First-principles data

We ran DD-PBE0 on HSE06 geometries on Li on Ga's site next to S on N's site in wurtzite GaN [P63mc] (charge 0, spin 1/2, about Cs symmetry, nucleus: Ga with 4 N at 1.94 to 1.95 Å, 3.52 Å from the atom with the most spin) (remark: the isotropic part lacks core polarization) and found that its ⁶⁹Ga isotropic hyperfine coupling is -10.3 MHz and its Ga-69 dipolar hyperfine constant A_dip (A∥ = A_iso + 2A_dip) is 0.47 MHz.